Crystal & Case & Method & Remark & ⁷¹Ga quadrupolar coupling constant C_Q [MHz] \\
\hline
reduced-density amorphous InGaZnO$_4$ (ρ = 4.75 g cm⁻³) & Ga atom (bonded to 4 O; 2.59 Å from the defect) at interstitial H (charge -1; as a hydroxyl; nearest metals Ga at 2.6 Å, In at 2.9 Å, In at 3.0 Å, Ga at 3.8 Å and Zn at 3.8 Å) & LAK on r2SCAN geometries & such values missed their lab check; a learned potential made the glass; metals trap two of the electrons, and in HSE06 such forms are almost never as stable as charge +1 & 6.9 \\